[r2SCAN] rhombohedral platinum gallium oxide (PtGaO2) (R-3m, no. 166): wavelength at the reflectance minimum = 540 nm, reflectance at the dip minimum = 27 %